Simulation summary

low-density amorphous InGaZnO$_{4}$ (5.53 g/cm³), 12 O atoms (those within 4 Å of the defect) at an O vacancy (charge +2; the missing O was bonded to 3 In and 1 Ga; nearest metals Ga at 2.1 Å, In at 2.4 Å, In at 2.4 Å, In at 2.6 Å and In at 3.1 Å)
functional: r²SCAN
remark: not checked against measurements; a learned potential made the glass; without the cell's charged background, about 0.2 eV higher per unit of positive charge
mean initial-state O 1s binding-energy shift (relative to the same atoms without the defect): 0.41 eV

Cu [Fm$\bar{3}$m], shear plane (111), shear direction [11$\bar{2}$], constant isotropic confining pressure 4 GPa, all other stresses relaxed, stress and strain zeroed after pressurization
functional: r²SCAN
shortest Cu-Cu distance (among the unstrained crystal's neighbours, at the highest stress): 2.46 Å
longest Cu-Cu distance (among the unstrained crystal's neighbours, at the highest stress): 2.66 Å

gas-phase dissociative electron attachment e⁻ + SnMe2(iPr) → SnMe(iPr)⁻ + CH3
functional: r2SCAN-D4//ωB97X-D3(BJ)
remark: not checked against measurements
thermochemical threshold energy at 0 K: 0.66 eV

H-terminated Si(111) (one H per surface Si atom), etch step (*Si)SiBr3 + HCl(g) → *SiH + SiBr3Cl(g) (HCl breaking the last Si-Si back bond), simulation cell of 1.15 nm²
functional: r2SCAN+rVV10
zero-point correction to the activation barrier (from the adsorbed state): -0.06 eV
zero-point correction to the transition-state energy (relative to the separated reactants): -0.04 eV
zero-point correction to the adsorption energy before reaction: 0.03 eV
zero-point correction to the reaction energy (from the separated reactants to the separated products): 0.05 eV

OH-terminated amorphous SiO$_{2}$ (4.1 OH nm⁻²), reaction O-[C3H9Si]* + ZnEt2 → O-ZnEt* + [C3H9Si]Et (ZnEt2 = diethylzinc) at a full inhibitor layer of (dimethylamino)trimethylsilane (bound by SiMe3(NMe2) + H* → SiC3H9* + C2H7N; 2.8 per nm²), 1.45 nm² surface unit cell, gas-phase pressure of 10 Pa
functional: transition-state theory on HSE06-D3(BJ)//r2SCAN+rVV10
remark: not checked against measurements; one patch of a glass that a learned potential made; the slab has a lower form; with estimated vibrations
log10 of the net rate per site in s⁻¹, ignoring competing reactions (150 °C): -20.2
log10 of the net rate per site in s⁻¹, ignoring competing reactions (250 °C): -16.7
log10 of the net rate per site in s⁻¹, ignoring competing reactions (350 °C): -14.2

pseudomorphic Fe on Rh(111)
functional: r2SCAN+rVV10
lower principal misfit strain (positive if stretched) (against its own bcc (110)): -6.2 %
higher principal misfit strain (positive if stretched) (against its own bcc (110)): 14.9 %
biaxial misfit strain (positive if stretched) (against fcc (111) at the same volume per atom): 5.3 %

amorphous In-Zn oxide (In:Zn = 5:1), O atom (bonded to 2 In and 1 Zn; 3.30 Å from the defect) at an O vacancy (charge +2; the missing O was bonded to 4 In and 1 Zn; nearest metals Zn at 2.2 Å, In at 2.5 Å, In at 2.6 Å, In at 2.7 Å and In at 2.8 Å)
functional: LAK on r2SCAN geometries
remark: such values missed their lab check; a learned potential made the glass
quadrupole coupling C_Q of ¹⁷O: 4.32 MHz

amorphous oxide with a metal composition of In:Ga:Zn = 10:1:1, In atom (bonded to 6 O; 3.66 Å from the defect) at an O vacancy (charge +2; the missing O was bonded to 2 In, 1 Ga and 1 Zn; nearest metals Zn at 1.9 Å, In at 2.3 Å, In at 2.5 Å, Ga at 2.5 Å and Ga at 3.6 Å)
functional: HSE06 on r2SCAN geometries
remark: such values missed their lab check, which had only other elements; a learned potential made the glass
quadrupole coupling C_Q of ¹¹⁵In: -196 MHz